When an AlAs₃In₄P₂(100) slab (No. 5) (slab thickness = 18.7 Å) is calculated with PBE (remark: doubtful: it includes the strain energy of another functional's geometry), the surface energy is 0.7 J/m2. When HfN₃Zr₂ (No. 164) is calculated with WC, the density of states within about 0.4 eV of the Fermi level is 0.316 states/eV per atom. We ran PBE on B20 AlPt (remark: doubtful) and found that its density of states within about 0.4 eV of the Fermi level is 0.178 states/eV per atom. When manganese substituting for lithium (next to 4 Ga and 4 Li) in AuGaLi₂ (No. 216) (1 of 16 replaced) is calculated with PBEsol, the density of states within about 0.4 eV of the Fermi level is 0.333 states/eV per atom, the spin polarisation near the Fermi level is -10.29 %, the net spin moment of the cell is 3.446 μB and the largest spin moment on one atom is 3.422 μB. When Al₄La₃O₁₂Y (No. 229) is calculated with MACE-MPA-0+D3(BJ) (machine-learned potential), the highest zone-centre vibration of the computed cell is 736.3 cm⁻¹. We ran PBE on a GeNi₂Si(010) slab (No. 11) (slab thickness = 6.8 Å) and found that its density of states within about 0.2 eV of the Fermi level is 0.449 states/eV per atom. We ran PBEsol+D3(BJ) on Li6Cl4IBr (Cmmm) and found that its hole mass (harmonic mean over directions) is 0.731 m_e, its shear modulus (Hill average) is 23.01 GPa, its Young's modulus (Hill average) is 56.34 GPa, its highest zone-centre vibration of the computed cell is 420.5 cm⁻¹, its Poisson's ratio (Hill average) is 0.224 and its longitudinal speed of sound in a polycrystal is 4.613 km/s. We ran PET-OMat-S+D3(BJ) (machine-learned potential) on gold substituting for zinc (3-fold site) in GeO₆SnZn₂ (No. 146) (1 of 8 replaced) and found that its substitution energy is 4.9 eV.